Simulation summary

Calculations on the (100) facet of SrAg₂GaSi [I4mm, No. 107] (8.9 Å thick) with DFT-HSE06 yield a work function Φ of 3.38 eV.
Calculations on the (100) facet of Rb₂RuCl₄Br₂ [I4/mmm, No. 139] (7.1 Å thick) with DFT-PBEsol yield a density of states N(E) averaged over approximately EF ± 0.2 eV of 0.683 states/eV per atom, a spin polarization near EF of -99.97 % and a largest on-site spin moment of 1.294 Bohr magnetons.
Calculations on MnFe₃Co₁₀ [Pm, No. 6] with DFT-HSE06 yield a total magnetic moment per atom of 2.16 μB/atom.
Calculations on a two-dimensional (2D) nanosheet of RuI₃ [P-31m, No. 162] (1 layer thick) with PBEsol+DMFT yield a calculated energy band gap of 0.00 eV.
With HISS, we obtain for Co₃NiAg₂Al₆ [I4mm, No. 107] a total magnetic moment per atom of 0.33 μB/atom.
Calculations on the (001) facet of LaNiAu₂ [Cmcm, No. 63] (3.7 Å thick) with vdW-DF-C09 yield a work function Φ of 4.35 eV.
Calculations on CaIn2Ir4Sn4 [I-42m] with r2SCAN+SOC (remark: doubtful: it includes the strain energy of another functional's geometry) yield a formation energy from the elements of -0.45 eV/atom.
Calculations on a neutral Sc vacancy in MgScNi4 [F-43m] (24-atom cell, from the pure elements) with optB86b-vdW (remark: doubtful: it includes the strain energy of another functional's geometry) yield a defect formation enthalpy ΔHf of 3.53 eV.
Calculations on the (100) facet of CaRhBi₂ [P4/nmm, No. 129] (9.0 Å thick) with PBEsol+DMFT yield a long-time d-shell moment in the paramagnet (maximum over sites) of 0.031 Bohr magnetons, a maximum instantaneous local moment of a d shell of 1.132 Bohr magnetons and a mass enhancement m*/m of 1.044.
With DFT-r2SCAN, we obtain for Mn substituting for Cu (site 1 of 4) in Ag₃Cu₇ [R-3m, No. 166] (14.3% Mn doping) (remark: doubtful) a lattice constant c of 64.08 angstrom.
Calculations on a neutral Ge-site vacancy (site 2 of 5) in Ba₇Al₄Ge₉ [Fmm2, No. 42] (40-site supercell, all Δμ = 0 relative to the elemental phases) with PET-OMat-S (machine-learned potential) yield a defect formation enthalpy ΔHf of 1.38 eV.
Calculations on Se substituting for Bi (site 3 of 4) in BiBr [P-1] (1 in 16) with r2SCAN+D3(BJ) yield a substitutional energy of 0.06 eV.
With DFT-PBEsol, we obtain for a neutral La-site vacancy in LaPt₄Zn [F-43m, No. 216] (calculated in a cell of 24 atoms) a density of states N(E) averaged over approximately EF ± 0.4 eV of 0.643 states/eV per atom.
With DFT-PBEsol, we obtain for a neutral Rb-site vacancy (site 3 of 3) in Rb₃BiF₆ [R3, No. 146] (30-site supercell, all Δμ = 0 relative to the elemental phases) a defect formation enthalpy ΔHf of 4.53 eV.
Calculations on the (010) facet of La₂WMoC₃ [Cm, No. 8] (6.8 Å thick) with DFT-HSE06 yield a work function Φ of 2.77 eV.
Calculations on a neutral In-site vacancy in Ta₄InC₂As [P-6m2, No. 187] (calculated in a cell of 32 atoms) with r2SCAN+SOC yield a density of states N(E) averaged over approximately EF ± 0.4 eV of 0.347 states/eV per atom.
With rev-vdW-DF2, we obtain for a neutral Se-site vacancy (site 1 of 7) in TaW₃SSe₇ [Pm, No. 6] (calculated in a cell of 24 atoms) a density of states N(E) averaged over approximately EF ± 0.4 eV of 0.339 states/eV per atom.
Calculations on the (11-20) facet of SrYZn₂Ga₂ [P-3m1, No. 164] (8.9 Å thick) with DFT-r2SCAN yield a calculated energy band gap of 0.00 eV.
With DFT-HSE06, we obtain for the (11-20) facet of InAlAsSb [R3m, No. 160] (10.8 Å thick) an avg. NN distance rNN of 2.602 angstrom, a film thickness (nucleus to nucleus) of 9.883 angstrom and a smallest interatomic separation of 2.456 angstrom.
With BEEF-vdW, we obtain for the (101) facet of Nb₅Mo₄ [I4/mmm, No. 139] (12.1 Å thick) a density of states N(E) averaged over approximately EF ± 0.2 eV of 0.916 states/eV per atom.
Calculations on a neutral Ni-site vacancy in Hf₃Ni₄Si₄ [Immm, No. 71] (calculated in a cell of 33 atoms) with DFT-HSE06 yield a density of states N(E) averaged over approximately EF ± 0.4 eV of 0.266 states/eV per atom.
Calculations on a (110) surface slab of Sr₂V₂O₇ (film thickness ~12 Å, plane indexed on the ordered lattice, S replacing the outermost O atoms) with DFT-HSE06 yield an ionisation energy of 7.14 eV.
Calculations on HfZr₃Pd₄Ge₄ [Pm, No. 6] with DFT-PBEsol yield a G_VRH of 85.60 GPa, a VRH Young's modulus of 219.6 GPa, a Γ-point frequency of the computational cell's topmost phonon branch of 258.4 cm-1, a ΔH_mix relative to ZrPdGe (Pnma) and HfPdGe (Pnma) of -0.260 meV per atom, a Poisson's ratio (Voigt–Reuss–Hill average) of 0.282 and a longitudinal acoustic velocity (polycrystalline average) of 5.394 km/s.
With DFT-HSE06, we obtain for a neutral O-site vacancy (site 2 of 7) in Na₂S₂O₇ [P-1, No. 2] (calculated in a cell of 44 atoms) a calculated largest gap near EF of 6.598 eV and a calculated HOMO-LUMO gap of 6.598 eV.